Calculated properties

[DFT (PBEsol)] monoclinic Ag₆ZnGa₅ (space group C2/m, no. 12), neutral antisite Ga on the Ag sublattice (site 2 of 2), periodic cell with 36 atoms: DOS within ~0.4 eV of EF = 0.333 states/eV per atom
[DFT (PBEsol)] cubic Pd₆BBi₂ (space group Fm3̄m, no. 225), (111)-oriented surface, d_slab = 14.5 Å: surface energy = 0.91 J m-2
[r2SCAN meta-GGA] Sc2MnRh3 (space group Cmmm), (100) surface, 6.5 Å film: magnetization M = 0.78 μB per atom
[HSE12s] GaBi2 (space group I4/mmm): DOS within ~0.2 eV of EF = 0.388 states/eV per atom, Fermi-surface average of vF = 12.03 10⁵ m/s
[r2SCAN meta-GGA] tetragonal VPd₁₄Ga (space group P4/mmm, no. 123), neutral Pd vacancy (site 1 of 5), 32-atom supercell, referenced to the pure elements: formation energy = 1.31 eV
[r2SCAN+rVV10] Ni3AgSn2Bi (space group Cm), (010) surface, 8.3 Å film: theoretical bandgap energy = 0.00 eV
[HSE06 hybrid DFT] tetragonal La₂Rh₄InSn₃ (space group P4̄m2, no. 115), neutral antisite In on the Sn sublattice (4-fold site), periodic cell with 30 atoms: DOS within ~0.4 eV of EF = 0.565 states/eV per atom
[DFT (PBEsol)] tetragonal Ni₇PtSi₄ (space group I4̄2m, no. 121): theoretical bandgap energy = 0.00 eV
[r2SCAN meta-GGA] BaB6 (space group Pm-3m), (110) surface, 15.0 Å film: surface energy = 2.76 J m-2
[r2SCAN+D3(BJ)-ATM] rhombohedral K₄BeP₂ (space group R3̄m, no. 166): formation enthalpy = -0.52 eV/atom
[HSE06 hybrid DFT] tetragonal Ti₅Se₄ (space group I4/m, no. 87), substitutional Nb on the Ti site (7-fold site), substituted fraction x = 1/15 (remark: doubtful: it includes the strain energy of another functional's geometry): substitutional energy = 0.40 eV
[r2SCAN+rVV10] monoclinic Sb₂CrS₆ (space group C2/m, no. 12), two-dimensional (2D) nanosheet, 1 monolayer: DOS within ~0.2 eV of EF = 0.383 states/eV per atom, spin polarization P close to the Fermi level = -21.69 %, maximum spin magnetic moment on a single atom = 2.741 μB
[r2SCAN+rVV10] monoclinic PtNb₂Te₆ (space group C2/m, no. 12): cell parameter a = 13.75 angstrom, lattice parameter b = 3.580 angstrom, lattice constant c = 11.26 angstrom, theoretical density = 7.744 g cm⁻³, mean nearest-neighbour distance = 2.716 angstrom, conventional-cell β = 117.5 deg
[v2-sregTM] tetragonal Zr₄AlAs (space group P4/mcc, no. 124), neutral As vacancy, periodic cell with 24 atoms: DOS within ~0.4 eV of EF = 0.847 states/eV per atom
[r2SCAN+rVV10] RhZnSn (space group F-43m), Al substituting for Zn, 1 in 8: DOS within ~0.4 eV of EF = 0.435 states/eV per atom
[HSE12] HfPt2S3Se3 (space group P3m1): theoretical largest gap near EF = 1.018 eV, theoretical occupied-unoccupied gap = 1.018 eV
[DFT-LDA] monoclinic Ge₃SSeTe (space group Cm, no. 8), (010)-oriented surface, d_slab = 4.0 Å: conduction band minimum below the vacuum level = 4.05 eV
[DFT (PBEsol)] Rh5CuAl6 (space group Immm), (001) surface, 12.8 Å film: surface energy = 1.79 J m-2
[DFT (PBEsol)] ordered Mg₀.₅Hg₀.₅S, slab model of the (010) surface, about 9 Å thick, orientation given in the ordered crystal's axes, with cadmium in place of the outermost mercury: theoretical lowest direct bandgap = 1.480 eV
[HSEsol] tetragonal SrMoNiP₂ (space group I4̄m2, no. 119), neutral Ni interstitial, periodic cell with 25 atoms: DOS within ~0.4 eV of EF = 0.361 states/eV per atom
[PET-OMat-S (machine-learned potential)] tetragonal Ir₂PtCo₃ (space group P4/mmm, no. 123): bulk modulus B = 143 GPa
[HSE06 hybrid DFT] V₅W₄Ru, slab model of the (101) surface, ~9 Å thick ({510} of the parent cubic lattice), outermost V replaced by Nb: DOS within ~0.2 eV of EF = 0.569 states/eV per atom
[DFT-LDA] Ge6SnSe8, sheet: conduction band minimum below the vacuum level = 5.01 eV
[HSEsol] monoclinic KTlO (space group C2/m, no. 12), (010)-oriented surface, d_slab = 3.6 Å: conduction band minimum below the vacuum level = 2.14 eV